Computed values

- Cd4GeSiO8 (P2/m), +2.4% biaxial strain in the (010) plane, other dimensions held: PBEsol electron band mass 0.14 m_0
- MgAg2SnSe4 (I-42m, #121): TASK electron band mass 0.19 m_0
- MgMnSe2 (P-4m2), +2% biaxial strain in the (001) plane: HSE06 electron band mass 0.17 m_0
- SbGaF6 (R-3, #148): HSE06 electron band mass 0.63 m_0
- Li2CdTe2 (P21/m): r2SCAN electron band mass 0.34 m_0
- Li3MoO3Br3 (R3, #146): WC electron band mass 1.88 m_0
- MgIn2HfO6 (R-3, #148), -1.5% uniaxial deformation along [1-100]: r2SCAN electron band mass 0.35 m_0
- NiN4H6O4 (C2/m, #12), under 4 GPa: vdW-DF-cx (remark: doubtful) electron band mass 1.41 m_0
- CaLa2HfO6 (P-6m2, #187): r2SCAN electron band mass 0.79 m_0
- C3H6S (P21/c), at 1.5 GPa: HSE06+D3(BJ) electron band mass 2.80 m_0
- InSc2Al4N7 (R3m), -1% biaxial strain in the (0001) plane: PBEsol electron band mass 0.40 m_0
- CuCd2ScTe4 (I-42m, #121): GAM (remark: doubtful) electron band mass 0.29 m_0